Calculated properties

crystal; symmetry; theory; result
tetragonal Pd2AuSb; P4/mmm, No. 123; DFT-r2SCAN; "mean Bader charge (Pd) -0.16 e; mean Bader charge (Au) -0.26 e; mean Bader charge (Sb) 0.57 e"
orthorhombic BaFeF4; Cmc21, No. 36; r2SCAN+U; "mean Bader charge (Ba) 1.74 e; mean Bader charge (Fe) 1.58 e; mean Bader charge (F) -0.83 e"
BaPd2Sb2; I4/mmm; r2SCAN+rVV10; "mean Bader charge (Ba) 1.29 e; mean Bader charge (Pd) -0.52 e; mean Bader charge (Sb) -0.12 e"
monoclinic CoO2 (cobalt dioxide); C2/m, No. 12; r2SCAN+U; "mean Bader charge (Co) 1.67 e; mean Bader charge (O) -0.84 e"
orthorhombic Tl3PaSe4; Cmmm, No. 65; r2SCAN+rVV10; "mean Bader charge (Tl) 0.55 e; mean Bader charge (Pa) 2.11 e; mean Bader charge (Se) -0.94 e"
monoclinic Y3Pd2Cu4; C2/m, No. 12; DFT-r2SCAN; "mean Bader charge (Y) 1.73 e; mean Bader charge (Pd) -1.29 e; mean Bader charge (Cu) -0.65 e"
tetragonal Ti5Mn4Ir; P4/mmm, No. 123; DFT-r2SCAN; "mean Bader charge (Ti) 1.21 e; mean Bader charge (Mn) -1.10 e; mean Bader charge (Ir) -1.66 e"
orthorhombic CaYAgS3; Cmcm, No. 63; DFT-r2SCAN; "mean Bader charge (Ag) 0.18 e; mean Bader charge (Ca) 1.57 e; mean Bader charge (Y) 2.01 e; mean Bader charge (S) -1.25 e"
monoclinic Y2Cu2O5; C2/m, No. 12; r2SCAN+U; "mean Bader charge (Y) 2.24 e; mean Bader charge (Cu) 1.06 e; mean Bader charge (O) -1.32 e"
tetragonal ScZr2Ru5B2; P4/mbm, No. 127; DFT-r2SCAN; "mean Bader charge (Sc) 1.45 e; mean Bader charge (Zr) 1.67 e; mean Bader charge (Ru) -0.83 e; mean Bader charge (B) -0.33 e"
tetragonal SrPt2Au4; I4/mmm, No. 139; DFT-r2SCAN; "mean Bader charge (Sr) 1.47 e; mean Bader charge (Pt) -0.23 e; mean Bader charge (Au) -0.25 e"
AcSnH; Cmcm; DFT-r2SCAN; "mean Bader charge (Ac) 1.72 e; mean Bader charge (Sn) -1.01 e; mean Bader charge (H) -0.72 e"
Nb2Pd8Pt; C2/m; DFT-r2SCAN; "mean Bader charge (Nb) 1.56 e; mean Bader charge (Pd) -0.30 e; mean Bader charge (Pt) -0.71 e"
cubic Mn2VSn; Fm-3m, No. 225; DFT-r2SCAN; "mean Bader charge (Mn) 0.11 e; mean Bader charge (V) 0.55 e; mean Bader charge (Sn) -0.76 e"
rock-salt RbH; Fm-3m; r2SCAN+rVV10; "mean Bader charge (Rb) 0.77 e; mean Bader charge (H) -0.77 e"
CaCuN; C2/c; DFT-r2SCAN; "mean Bader charge (Ca) 1.46 e; mean Bader charge (Cu) 0.18 e; mean Bader charge (N) -1.63 e"